{"formula": "BiCd2InO6", "sg": "R3", "xc": "r2SCAN meta-GGA", "effective mass of holes in the a–b plane [m0]": 5.0, "effective mass of holes in the c direction [m0]": 3.1}
{"formula": "Rb₂CsBr₃", "sg": "Immm, No. 71", "xc": "r²SCAN+rVV10", "hole effective mass along b [m0]": 1.8, "effective mass of holes in the c direction [m0]": 4.6, "a-axis hole effective mass [m0]": 4.8}
{"formula": "Cu₂Rb₄SbP", "sg": "Amm2, No. 38", "xc": "r²SCAN+rVV10", "a-axis hole effective mass [m0]": 1.5, "effective mass of holes in the c direction [m0]": 1.5, "hole effective mass along b [m0]": 4.3}
{"formula": "LiBr·H₂O", "sg": "Pmma, No. 51", "xc": "r²SCAN+rVV10", "a-axis hole effective mass [m0]": 1.1, "effective mass of holes in the c direction [m0]": 1.4, "hole effective mass along b [m0]": 8.6}
{"formula": "Ca2MgIrO6", "sg": "P21/c", "xc": "r2SCAN meta-GGA", "mh* (2° from c*) [m0]": 1.9, "hole effective mass along b [m0]": 2.4, "hole band mass in a direction inclined at 2° to [100] [m0]": 3.2}
{"formula": "KCuS₂O₈", "sg": "P-1, No. 2", "xc": "r2SCAN meta-GGA", "mh* (5° from b) [m0]": 3.2, "hole eff. mass (6° from bc-plane normal) [m0]": 9.2, "mh* (3° from c*) [m0]": 45}
{"formula": "Y2GeAt2", "sg": "R-3m", "xc": "r²SCAN+rVV10", "effective mass of holes in the a–b plane [m0]": 0.52, "effective mass of holes in the c direction [m0]": 4.9}
{"formula": "NaSn2Cl5", "sg": "Pnnm", "xc": "r²SCAN+rVV10", "effective mass of holes in the c direction [m0]": 0.75, "hole effective mass along b [m0]": 2.0, "a-axis hole effective mass [m0]": 2.2}
{"formula": "K₂SeS₂O₆", "sg": "P2₁/c, No. 14", "xc": "r2SCAN meta-GGA", "hole effective mass along b [m0]": 4.2, "hole band mass in a direction inclined at 8° to [100] [m0]": 49}
{"formula": "copper germanate", "sg": "P-1, No. 2", "xc": "r2SCAN meta-GGA", "hole effective mass along a direction 11° from [01−1] [m0]": 12, "hole effective mass along a direction 17° from [1−1−1] [m0]": 18, "hole band mass in a direction inclined at 14° to [100] [m0]": 41}
{"formula": "CuYBaTe₃", "sg": "Cmcm, No. 63", "xc": "r²SCAN+rVV10", "a-axis hole effective mass [m0]": 0.27, "effective mass of holes in the c direction [m0]": 0.69, "hole effective mass along b [m0]": 0.84}
{"formula": "C13H14CuN4O2S", "sg": "P-1", "xc": "r²SCAN+rVV10", "hole effective mass at 19 degrees from the crystallographic c direction [m0]": 1.6, "mh* (22° from b) [m0]": 4.5}
{"formula": "Al₂RaSb₂O₇", "sg": "R32, No. 155", "xc": "r2SCAN meta-GGA", "effective mass of holes in the a–b plane [m0]": 5.2, "effective mass of holes in the c direction [m0]": 1.2}
{"formula": "K3La3ZrO8", "sg": "R-3m", "xc": "r2SCAN meta-GGA", "effective mass of holes in the a–b plane [m0]": 1.4, "effective mass of holes in the c direction [m0]": 8.1}
{"formula": "Sc2O2BrCl", "sg": "Pmm2", "xc": "r²SCAN+rVV10", "hole effective mass along b [m0]": 0.77, "a-axis hole effective mass [m0]": 2.1}
{"formula": "C10H18N4O2", "sg": "P21212", "xc": "r²SCAN+rVV10", "hole effective mass along b [m0]": 1.4, "a-axis hole effective mass [m0]": 3.4, "effective mass of holes in the c direction [m0]": 9.1}